La2SnTe [R-3m]
functional: r2SCAN
calculated density: 6.11 g cm⁻³
E_compound − E_competing phases: 12 meV atom⁻¹
cohesion energy: 4.77 eV per atom
DOS at E_F: 0.15 per eV per atom